Task: estimate the LAK on r²SCAN geometries result for a Ga atom (neighbours O at 1.82, 1.87 and 1.91 Å; H at 1.55 Å; nearest metal Ga at 3.12 Å; 1.55 Å from the defect) at an O vacancy holding one H (charge -1; as H on metal; the missing O was bonded to 1 In, 1 Ga and 2 Zn; nearest metals Ga at 1.9 Å, Zn at 2.4 Å, Zn at 2.5 Å, In at 2.9 Å and Ga at 3.4 Å) in amorphous InGaZnO4 (cooled at 270 K/ps) (remark: such values missed their lab check; a learned potential made the glass; it may ionize in a larger cell; metals trap two of the electrons, and in HSE06 such forms are almost never as stable as charge +1; the sign means little, as η is near 1).
Answer: C_Q(⁷¹Ga) -24.0 MHz and asymmetry η<sub>Q</sub> of the quadrupole coupling tensor 0.99

Q: What does r2SCAN give for a Ga atom (bonded to 4 O and 1 H; to 5 O without the defect; 2.02 Å from the defect) at an O vacancy holding one H (charge -1; as H on metal; the missing O was bonded to 1 In, 1 Ga and 2 Zn; nearest metals In at 1.7 Å, In at 2.1 Å, Zn at 2.2 Å, Ga at 2.7 Å and Zn at 3.2 Å) in amorphous phase of In-Ga-Zn-O with 1:1:2 cation stoichiometry (remark: such values missed their lab check; a learned potential made the glass; metals trap two of the electrons, and in HSE06 such forms are almost never as stable as charge +1; includes a lasting rearrangement of the glass)?
A: The C_Q(⁷¹Ga) is -28.6 MHz and the asymmetry η<sub>Q</sub> of the quadrupole coupling tensor is 0.89.

Q: What does LAK on r²SCAN geometries give for a Ga atom (bonded to 4 O at 1.81 to 1.90 Å) (the higher in coupling of 2 such) in amorphous Ga-Zn oxide (Ga:Zn = 2:1) (defect-free, quenched sample 1) (remark: such values missed their lab check; a learned potential made the glass)?
A: The C_Q(⁷¹Ga) is 17.7 MHz.

Q: What does HSE06 on r²SCAN geometries give for a Ga atom (bonded to 4 O; 2.65 Å from the defect) at an O vacancy (charge +2; the missing O was bonded to 1 In and 2 Ga; nearest metals Ga at 1.9 Å, In at 2.5 Å, Ga at 2.7 Å, In at 3.4 Å and Ga at 3.5 Å) in amorphous In-Ga-O with In:Ga = 1:1 (remark: such values missed their lab check; a learned potential made the glass; includes a lasting rearrangement of the glass)?
A: The C_Q(⁷¹Ga) is -24.8 MHz.

Q: What does r2SCAN give for a Ga atom (bonded to 4 O; 2.60 Å from the defect) at an O vacancy holding one H (charge +1; as H on metal; the missing O was bonded to 2 In and 1 Ga; nearest metals In at 1.9 Å, In at 2.1 Å, Ga at 2.6 Å, Ga at 3.1 Å and Ga at 3.3 Å) in amorphous In-Ga-O with In:Ga = 2:1 (remark: such values missed their lab check; a learned potential made the glass)?
A: The C_Q(⁷¹Ga) is -19.2 MHz and the asymmetry η<sub>Q</sub> of the quadrupole coupling tensor is 0.12.

Q: What does HSE06 on r²SCAN geometries give for a Ga atom (neighbours O at 1.81, 1.90 and 1.96 Å; H at 1.62 Å; nearest metal In at 2.99 Å; 1.62 Å from the defect) at an O vacancy holding one H (charge +1; as H on metal; the missing O was bonded to 1 In and 2 Ga; nearest metals Ga at 1.8 Å, In at 2.0 Å, Ga at 2.7 Å, Zn at 3.2 Å and In at 3.3 Å) in amorphous In-Ga-Zn oxide (In:Ga:Zn = 2:1:1) (remark: such values missed their lab check; a learned potential made the glass)?
A: The C_Q(⁷¹Ga) is -27.5 MHz and the asymmetry η<sub>Q</sub> of the quadrupole coupling tensor is 0.50.

Q: What does HSE06 on r²SCAN geometries give for a Ga atom (bonded to 4 O; 2.65 Å from the defect) at an O vacancy (charge +2; the missing O was bonded to 3 Ga; nearest metals Ga at 2.1 Å, Ga at 2.6 Å, Ga at 2.7 Å, Ga at 3.1 Å and Ga at 3.4 Å) in amorphous In-Ga-O with In:Ga = 1:5 (remark: such values missed their lab check; a learned potential made the glass; includes a lasting rearrangement of the glass)?
A: The C_Q(⁷¹Ga) is 15.1 MHz.

Task: estimate the LAK on r²SCAN geometries result for a Ga atom (bonded to 4 O; 3.84 Å from the defect) at interstitial H (charge +1; as a hydroxyl; nearest metals Ga at 2.5 Å, Ga at 2.5 Å, Zn at 2.6 Å, Zn at 2.9 Å and Ga at 3.1 Å) in amorphous Ga-Zn oxide (Ga:Zn = 5:1) (remark: such values missed their lab check; a learned potential made the glass).
Answer: C_Q(⁷¹Ga) 28.8 MHz

Q: What does LAK on r²SCAN geometries give for a Ga atom (bonded to 6 O; to 5 O without the defect; 3.71 Å from the defect) at an O vacancy (charge +2; the missing O was bonded to 1 In and 2 Ga; nearest metals Ga at 2.1 Å, Ga at 2.3 Å, Ga at 2.5 Å, In at 2.9 Å and Ga at 2.9 Å) in amorphous In-Ga-Zn oxide (In:Ga:Zn = 1:4:1) (remark: such values missed their lab check; a learned potential made the glass)?
A: The C_Q(⁷¹Ga) is -20.2 MHz.

Task: estimate the HSE06 on r²SCAN geometries result for a Ga atom (bonded to 4 O; 2.86 Å from the defect) at an O vacancy (charge +2; the missing O was bonded to 1 Ga and 2 Zn; nearest metals Zn at 2.5 Å, Zn at 2.5 Å, Ga at 2.9 Å, Ga at 3.1 Å and Ga at 3.4 Å) in amorphous Ga-Zn oxide (Ga:Zn = 1:2) (remark: such values missed their lab check; a learned potential made the glass; includes a lasting rearrangement of the glass).
Answer: C_Q(⁷¹Ga) -35.0 MHz

Task: estimate the r2SCAN result for a Ga atom (bonded to 4 O; 2.76 Å from the defect) at interstitial H (charge -1; as a hydroxyl; nearest metals Ga at 2.3 Å, Ga at 2.8 Å, In at 2.9 Å, Zn at 2.9 Å and In at 3.3 Å) in amorphous In-Ga-Zn oxide (In:Ga:Zn = 2:2:1) (remark: such values missed their lab check; a learned potential made the glass; metals trap two of the electrons, and in HSE06 such forms are almost never as stable as charge +1; includes a lasting rearrangement of the glass).
Answer: C_Q(⁷¹Ga) -14.7 MHz and asymmetry η<sub>Q</sub> of the quadrupole coupling tensor 0.74

Q: What does HSE06 on r²SCAN geometries give for a Ga atom (with a share of the trapped electrons; neighbours O at 1.86, 1.89 and 1.90 Å; nearest metal Ga at 2.51 Å; 1.67 Å from the defect) at an O vacancy (charge 0; the missing O was bonded to 1 In, 2 Ga and 1 Zn; nearest metals Ga at 1.7 Å, Ga at 1.7 Å, Zn at 1.8 Å, In at 2.7 Å and Ga at 3.2 Å) in amorphous In-Ga-Zn oxide (In:Ga:Zn = 1:3:6) (remark: such values missed their lab check; a learned potential made the glass)?
A: The C_Q(⁷¹Ga) is -10.6 MHz and the asymmetry η<sub>Q</sub> of the quadrupole coupling tensor is 0.67.

Q: What does r2SCAN give for a Ga atom (bonded to 4 O; 3.43 Å from the defect) at interstitial H (charge -1; as H on metal; nearest metals Zn at 1.6 Å, Zn at 1.8 Å, In at 2.9 Å, Zn at 3.0 Å and In at 3.3 Å) in amorphous phase of In-Ga-Zn-O with 1:1:4 cation stoichiometry (remark: such values missed their lab check; a learned potential made the glass; usually not the lowest form at this charge)?
A: The C_Q(⁷¹Ga) is -18.0 MHz and the asymmetry η<sub>Q</sub> of the quadrupole coupling tensor is 0.08.

Q: What does r2SCAN give for a Ga atom (neighbours O at 1.83, 1.87 and 1.91 Å; H at 1.54 Å; nearest metal Ga at 3.10 Å; 1.54 Å from the defect) at interstitial H (charge -1; as H on metal; nearest metals Ga at 1.5 Å, Ga at 1.9 Å, Ga at 2.9 Å, Ga at 3.2 Å and Ga at 3.3 Å) in amorphous Ga<sub>2</sub>O<sub>3</sub> (remark: such values missed their lab check; a learned potential made the glass; usually not the lowest form at this charge)?
A: The C_Q(⁷¹Ga) is 25.6 MHz and the asymmetry η<sub>Q</sub> of the quadrupole coupling tensor is 0.49.

Task: estimate the r²SCAN with semicore states result for a Ga atom (bonded to 4 O at 1.79 to 1.89 Å) in amorphous phase of In-Ga-Zn-O with 1:2:1 cation stoichiometry (no defects, quench #3) (remark: such values missed their lab check; a learned potential made the glass).
Answer: C_Q(⁷¹Ga) 20.7 MHz

Task: estimate the r2SCAN result for a Ga atom (bonded to 4 O at 1.81 to 1.87 Å) in amorphous phase of In-Ga-Zn-O with 4:2:3 cation stoichiometry (no defects, quench #6) (remark: such values missed their lab check; a learned potential made the glass).
Answer: C_Q(⁷¹Ga) 12.5 MHz and asymmetry η<sub>Q</sub> of the quadrupole coupling tensor 0.63